crystal; symmetry; functional; result
FePoBr6; P-1; r²SCAN+U+rVV10; "shortest Fe–Br distance 2.65 Å; shortest Po–Br distance 2.77 Å"
rock-salt LiCl; Fm-3m; r²SCAN; shortest Li–Cl distance 2.56 Å
potassium europium iodide KEuI3; Cmcm, #63; r²SCAN+rVV10; "shortest Eu–I distance 3.20 Å; shortest K–I distance 3.48 Å"
intermetallic Cu7Ga; Fm-3m, #225; r²SCAN; "NN Cu–Cu separation 2.55 Å; shortest Cu–Ga distance 2.55 Å"
intermetallic Zr4Ti3; P63/m, #176; r²SCAN; "NN Ti–Ti separation 2.88 Å; shortest Zr–Ti distance 2.94 Å; NN Zr–Zr separation 3.10 Å"
Th2Ni17-type Fe17Lu2; -; r²SCAN; "NN Fe–Fe separation 2.37 Å; shortest Lu–Fe distance 2.91 Å"
In6Cs2Ge3Te14; P-3m1, #164; r²SCAN+rVV10; "NN Ge–Ge separation 2.44 Å; shortest Ge–Te distance 2.59 Å; shortest In–Te distance 2.78 Å; shortest Cs–Te distance 4.31 Å"
C16H14N2O3S2; P-1; r²SCAN+rVV10; "shortest C–H distance 1.08 Å; shortest C–N distance 1.29 Å; NN C–C separation 1.37 Å; shortest C–O distance 1.37 Å; shortest O–S distance 1.43 Å; shortest C–S distance 1.75 Å"
Ni3Ga2; R-3m; r²SCAN; shortest Ni–Ga distance 2.41 Å
intermetallic LaNi6Zn6; Immm, #71; r²SCAN; "shortest Ni–Zn distance 2.44 Å; NN Ni–Ni separation 2.46 Å; NN Zn–Zn separation 2.52 Å; shortest La–Zn distance 2.89 Å"
intermetallic CoNi6Zn3; P21/m, #11; r²SCAN; "shortest Co–Ni distance 2.43 Å; NN Ni–Ni separation 2.45 Å; shortest Ni–Zn distance 2.45 Å"
cesium potassium silver iodide CsK2AgI4; Cmcm, #63; r²SCAN+rVV10; "shortest Ag–I distance 2.84 Å; shortest K–I distance 3.41 Å; shortest Cs–I distance 3.85 Å"